First-principles data

| Compound | Symmetry | Functional | Energy of formation [eV/atom] | measured |
|---|---|---|---|---|
| HfSr2O4 | P42/ncm | r2SCAN | -3.45 | - |
| Ti6IrGa | Pm-3 | LDA | -0.47 | - |
| θ-Al2O3 | - | HSE06 | -3.13 | Al2O3 (corundum (α), R-3c): formation enthalpy -399.09 kcal/mol (298 K) |
| Pu2C3-type Y2C3 | - | r2SCAN | -0.39 | - |